First-principles data

Calculations on IrCo3Na4Te8 [R-3m] with r²SCAN+rVV10 yield an atomic volume of 28.0 Å³/atom.
Calculations on Hf4BC3 [Pm-3m] with BLYP yield an atomic volume of 13.4 Å³/atom.
With HSE06, we obtain for La4Al3Ga [C2/m] a Debye temperature ΘD from the average sound velocity of 283.1 K.
With PET-OMAD-S (machine-learned potential), we obtain for Pd2VZrSi4 [Pmmm] a softest optical mode frequency at q = 0 (negative if unstable) of 34.41 cm⁻¹.